Task: estimate the r2SCAN result for TbCd3 (#194) (remark: 4f moments left out).
Answer: magnetic moment per atom 0.00 μ_B/atom

Task: estimate the r2SCAN result for SrCdSn2O6 (R3).
Answer: magnetic moment per atom 0.00 μ_B/atom

Q: What does r2SCAN give for NiAsP (#198)?
A: The magnetic moment per atom is 0.00 μ_B/atom.

Q: What does r2SCAN give for LiBe3GaS5 (#1)?
A: The magnetic moment per atom is 0.00 μ_B/atom.

Q: What does r2SCAN+rVV10 give for Cu3NbSe2S2 (#35)?
A: The magnetic moment per atom is 0.00 μ_B/atom.

Task: estimate the r2SCAN result for OsSb2 (#140).
Answer: magnetic moment per atom 0.00 μ_B/atom

Task: estimate the r2SCAN+rVV10 result for TlSrCuI4 (#62).
Answer: magnetic moment per atom 0.00 μ_B/atom

Q: What does r2SCAN+rVV10 give for Ba3PI3 (#160)?
A: The magnetic moment per atom is 0.00 μ_B/atom.

Q: What does r2SCAN+rVV10 give for CsCuIn2S4 (#119)?
A: The magnetic moment per atom is 0.00 μ_B/atom.

Q: What does r2SCAN+rVV10 give for Ba2GeI6 (#147)?
A: The magnetic moment per atom is 0.00 μ_B/atom.

Q: What does HSE06 give for LuCu2Se2I (#166)?
A: The magnetic moment per atom is 0.00 μ_B/atom.

Task: estimate the r2SCAN result for LaPtSi (#194).
Answer: magnetic moment per atom 0.00 μ_B/atom

Q: What does r2SCAN give for RbKTa2O6 (#8)?
A: The magnetic moment per atom is 0.00 μ_B/atom.

Q: What does r2SCAN give for TiVH3 (#25)?
A: The magnetic moment per atom is 0.00 μ_B/atom.

Task: estimate the r2SCAN+rVV10 result for Tl3TaO4 (#176).
Answer: magnetic moment per atom 0.00 μ_B/atom

Q: What does r2SCAN give for SrSb2S2 (#12)?
A: The magnetic moment per atom is 0.00 μ_B/atom.